Calculated properties

TaNbC [P3m1], hafnium substituting for niobium (Hf_Nb), 25% Hf doping by PBE -> mean density of states in a window of roughly ±0.4 eV centred on EF 0.426 states/eV per atom
MoReSe4 [C2/m] by PBE+D3(BJ) -> mean density of states in a window of roughly ±0.4 eV centred on EF 0.394 states/eV per atom
MnP-type PdGe, neutral germanium on the palladium site (Ge_Pd), supercell of 32 atoms by r²SCAN -> mean density of states in a window of roughly ±0.4 eV centred on EF 0.317 states/eV per atom
L10 FePd [P4/mmm], neutral Pd-on-Fe antisite, under +1.2% of biaxial strain in the (001) plane, 32-atom cell by PBE -> mean density of states in a window of roughly ±0.4 eV centred on EF 0.847 states/eV per atom, spin polarisation of the electronic states near the Fermi level -63.71 %, total spin magnetic moment of the cell 50.92 μB, max. atomic spin moment ms 3.056 μB
Ni5Te8 [P-3m1], Zn substituting for Ni (site 3 of 3), 1 in 10 by PBE -> mean density of states in a window of roughly ±0.4 eV centred on EF 0.623 states/eV per atom
B1 VC, neutral hydrogen at an interstitial site (H_i), supercell of 32 atoms by RPBE+U -> mean density of states in a window of roughly ±0.4 eV centred on EF 0.496 states/eV per atom
InLiO [P4/mmm] by PBEsol -> mean density of states in a window of roughly ±0.4 eV centred on EF 0.162 states/eV per atom
CsScCl3 [P63/mmc] by PBE -> mean density of states in a window of roughly ±0.4 eV centred on EF 0.367 states/eV per atom
NbWSe4 [Pmmn], neutral niobium-site vacancy (V_Nb), supercell of 24 atoms by PBE+D3(BJ) -> mean density of states in a window of roughly ±0.4 eV centred on EF 0.571 states/eV per atom
LiMg2 [P-3m1] by PBEsol -> mean density of states in a window of roughly ±0.4 eV centred on EF 0.435 states/eV per atom
HfTiB4 [P6/mmm] by r²SCAN -> mean density of states in a window of roughly ±0.4 eV centred on EF 0.124 states/eV per atom
L10 NiPd [P4/mmm] by revTPSS -> mean density of states in a window of roughly ±0.4 eV centred on EF 1.355 states/eV per atom, spin polarisation of the electronic states near the Fermi level -61.75 %, max. atomic spin moment ms 0.818 μB
PdNiAuAg [Cm] by LDA (remark: doubtful) -> mean density of states in a window of roughly ±0.4 eV centred on EF 0.949 states/eV per atom, spin polarisation of the electronic states near the Fermi level -32.27 %
TaMoN2 [P63/mmc], oxygen substituting for nitrogen (O_N), sublattice concentration 1/16 by PBEsol -> mean density of states in a window of roughly ±0.4 eV centred on EF 0.276 states/eV per atom
NbWO4 [P-6m2], Ta substituting for Nb, 1 in 4 by PBE+D3(BJ) -> mean density of states in a window of roughly ±0.4 eV centred on EF 0.331 states/eV per atom
Co3NiSi8 [I4/mmm], germanium substituting for silicon (Ge_Si), 6.25% Ge doping by PBEsol -> mean density of states in a window of roughly ±0.4 eV centred on EF 0.258 states/eV per atom
TiSi [Cmmm] by r²SCAN -> mean density of states in a window of roughly ±0.4 eV centred on EF 0.548 states/eV per atom
HfTi3Si2Ge2 [Pm], tantalum substituting for titanium (Ta_Ti) (site 3 of 3), 16.7% Ta doping by rev-vdW-DF2 (remark: doubtful: the average over energy may be far from the value at the Fermi level itself, and can even change the other way) -> mean density of states in a window of roughly ±0.4 eV centred on EF 0.483 states/eV per atom
HfCoNiSi2 [C2/m], neutral nickel-site vacancy (V_Ni), supercell of 30 atoms by PBEsol -> mean density of states in a window of roughly ±0.4 eV centred on EF 0.587 states/eV per atom
Ta3AlC2 MAX phase, cadmium substituting for aluminum (Cd_Al), 25% Cd doping by PBEsol -> mean density of states in a window of roughly ±0.4 eV centred on EF 0.282 states/eV per atom
NbW2CN2 [P-6m2], neutral tungsten-site vacancy (V_W), supercell of 24 atoms by MS2 (remark: doubtful) -> mean density of states in a window of roughly ±0.4 eV centred on EF 0.223 states/eV per atom
ZnMn2Se4 [I41/amd], copper substituting for zinc (Cu_Zn), sublattice concentration 1/4 by PBE -> mean density of states in a window of roughly ±0.4 eV centred on EF 0.457 states/eV per atom, spin polarisation of the electronic states near the Fermi level 55.18 %, total spin magnetic moment of the cell 30.62 μB, max. atomic spin moment ms 3.722 μB
TiNbC2 [P4/mmm] by r²SCAN -> mean density of states in a window of roughly ±0.4 eV centred on EF 0.296 states/eV per atom
beta-AuSe by PBE+D3(BJ) -> mean density of states in a window of roughly ±0.4 eV centred on EF 0.179 states/eV per atom